DFT results

Compound; System; Functional; ∠(C–W–P)_max [degrees]
gaseous W(CO)5(PMe3); name: pentacarbonyl(trimethylphosphine)tungsten; ωB97X-D3(BJ); 178